Simulation summary

formula; space group; case; method; remark; result
amorphous phase of In-Ga-Zn-O with 3:2:1 cation stoichiometry; -; "In atom (neighbours O at 2.08, 2.11, 2.13 and 2.18 Å; H at 1.84 Å; nearest metal Zn at 3.27 Å; 1.84 Å from the defect) at an O vacancy holding one H (charge -1; as H on metal; the missing O was bonded to 4 In; nearest metals In at 1.9 Å, In at 2.1 Å, In at 2.4 Å, In at 2.9 Å and Ga at 3.5 Å)"; r2SCAN ΔSCF; "not checked against measurements; a learned potential made the glass; it may ionize in a larger cell; metals trap two of the electrons, and in HSE06 such forms are almost never as stable as charge +1; without the cell's charged background, about 0.2 eV higher per unit of positive charge"; In 3d core-level binding energy shift relative to the In average in the defect-free film -0.11 eV
PbZrO3 with the perovskite structure; -; space group R3c, zero stress, pseudocubic axes with a ≤ b ≤ c; DFT (LDA); "the same calculation in r2SCAN+rVV10 missed its lab check; the cell is polar, so this may be a frozen ferroelectric's response"; "Δε_soft/ε_ion along b 0.18; ratio of the soft-mode dielectric strength to the ionic permittivity along c 0.18"
amorphous Ga2O3; -; O atom (neighbours Ga at 1.84 Å (which has 5 O), Ga at 1.93 Å (5 O), Ga at 1.94 Å (5 O)), sample 5, generated by quenching, no defect introduced, smeared by 1 eV, energy axis anchored to the peak position measured for ZnO; LAK with a full core hole on r2SCAN geometries; "not checked against measurements; a learned potential made the glass"; "O K-edge absorption cross section at the 1st of 4 peaks 1.06 Mb; O K-edge XANES peak height (absolute cross section, 2nd of 4 peaks) 0.62 Mb; peak absorption cross section σ_peak at the oxygen K edge (3rd peak out of 4) 0.72 Mb; O K-edge XAS peak cross-section (peak 4 of 4) 0.62 Mb"
a free-standing (111) film of 6 cation layers cut from polar orthorhombic (Pca21) HfO2; -; polar axis c, with 1 × (OH⁻ added on the positive face and H⁺ added on the negative face), doped with 1 La for Hf and 1 interstitial H per 45 Å² cell, dopants in the outermost cation layer at the polarization's positive face; r2SCAN on r2SCAN+rVV10 geometries; "the same calculation in r2SCAN+rVV10 missed its lab check; includes a lasting rearrangement of the host"; La segregation energy with respect to the middle of the slab (negative values favour segregation) -2.831 eV per La
one Cd atom on a free-standing octahedral (1T) SnS2 monolayer missing one S atom from its upper face; -; -; RPBE on r2SCAN+rVV10 geometries; "not checked against measurements; may not be converged; a lower state that displaces an atom of the sheet isn't counted"; penetration barrier through the sheet from the most stable site 1.11 eV
pre-reaction complex of the gas-phase protolysis Hf(CH3O)3(NH2) + NH3 → Hf(CH3O)2(NH2)2 + CH3OH; -; spin-zero state; PW6B95-D3(BJ)//ωB97X-D3(BJ); not checked against measurements; enthalpy minus the summed enthalpies of the isolated reactants, all at 298 K -52.9 kJ/mol
(110)-oriented Si with an otherwise H-saturated surface; -; "reaction SnH3* + H* → SnH2* + H2(g) (elimination from an adsorbed fragment; the group's H leaves with the other site's H) at two bonded surface atoms (Ge-SnH3 and Ge-H), A_cell = 1.25 nm²"; HSE06-D3(BJ)//r2SCAN+rVV10 with a CCSD(T) cluster correction; "not checked against measurements; the path's product lies well above the lowest"; "reaction energy to the separated products 1.60 eV; surface reaction energy before desorption of the gaseous product 1.50 eV; desorption energy E_des of the gaseous product 0.09 eV"
4H-silicon carbide; P63mc; pair made of silicon-site boron and carbon-site chlorine (B_Si–Cl_C), 4H polytype, charge +1, spin 1/2, on the hexagonal site of C and the quasi-cubic site of Si, about C1 symmetry, nucleus: Si with 3 C at 1.83 Å, 1 Cl at 2.48 Å and 3 Si at 2.64 Å, with the most spin; DD-PBE0 on HSE06 geometries; the isotropic part lacks core polarization; "Si-29 contact hyperfine constant -91.6 MHz; silicon-29 dipolar hyperfine coupling constant (A∥ − A_iso)/2 -44.6 MHz"
gallium arsenide; -; gallium antisite on the arsenic site (Ga_As), total magnetic moment 3 μB for q = +1 and 2 μB for q = 0; DFT (r2SCAN); "the spin is unsure; one charge would lose its carrier to a band; this method missed its lab check"; "ε(+/0) − Ev -0.08 eV; Ec − ε(+/0) 1.03 eV"
gaseous Se(NMe2)(OH); -; name: (dimethylamido)(hydroxo)selenium; binary-encounter-Bethe (BEB) theory on G0W0 levels//ωB97X-D3(BJ); this method missed its lab check; maximum total electron-impact ionization cross section 14.7 Å²
CH3CH2O coadsorbed with acac on Rh(111) (acac preadsorbed at 1.9 nm⁻²); -; 1.57 nm² cell, acac: acetylacetonate; optB88-vdW//rev-vdW-DF2; "the same calculation in rev-vdW-DF2 missed its lab check on clean surfaces; the clean surface's cell may differ in width"; change in E_ads with respect to the pristine surface (positive = less strongly bound) 0.08 eV
the gas-phase dissociative electron attachment e⁻ + AlCl(NiPr2) → AlCl + NiPr2⁻; -; -; CCSD(T)//ωB97X-D3(BJ); not checked against measurements; thermochemical threshold at 0 K 1.04 eV
alpha-tin monoxide; -; tin-site rhodium (Rh_Sn); DD-RSH-CAM; "an unsure finite-size correction; less sure for a partly filled d or f shell; the host's gap may be too wide; this method missed its lab check"; ε(0/-) − Ev 0.21 eV
titanium impurity at the CSL Σ5 (210)[001] symmetric tilt boundary in fcc aluminum; -; A = 0.89 nm² per solute; DFT (PBEsol); "the same calculation in r2SCAN missed its lab check; may depend on the cell's size"; lowest segregation energy, referenced to a substitutional site in bulk Al (negative values favour segregation) -0.13 eV
Pca2₁ Hf0.5Zr0.5O2 with 3.12% La on cation sites and 1.56% H on anion sites; -; zero pressure, one Zr16Hf15LaO63H SQS; DFT (LDA); not checked against measurements; calculated Eg (counting any defect levels) 3.96 eV
alpha-Al2O3; R-3c; Zn on Al's site next to Zr on Al's site, charge +1, spin 1/2, about C1 symmetry, nucleus: O with 3 Al at 1.86 to 1.94 Å and 1 Zn at 2.20 Å, 2.7 Å from the atom with the most spin; hybrid DFT (HSE06); -; integrated p spin density inside the atomic PAW sphere 0.023 electrons